First-principles data

r²SCAN+rVV10 gives Pbcn-phase Hf0.5Zr0.5O2 with Ba and Ta substituting 6.25% and 12.5% of the cations, respectively (fully relaxed Hf13Zr13Ta4Ba2O64 supercell, one special quasi-random structure) an average effective coordination number of Ta of 5.7, an average bond length l_av of Ta of 1.991 Å, an average effective coordination number of Hf of 5.9, an average bond length l_av of Hf of 2.097 Å, an average effective coordination number of Zr of 5.7 and an average bond length l_av of Zr of 2.092 Å. r²SCAN+rVV10 predicts that monoclinic Hf0.5Zr0.5O2 (P21/c) alloyed with La and Ta at 6.25% and 6.25% of the metal sites, respectively (lattice-matched to the polar phase's (001) plane under +2% biaxial strain, own minimum-energy orientation, cation disorder from a single Hf14Zr14La2Ta2O64 SQS) has an average effective coordination number of Ta of 6.3, an average bond length l_av of Ta of 2.035 Å, an average effective coordination number of O of 3.3 and an average bond length l_av of O of 2.134 Å.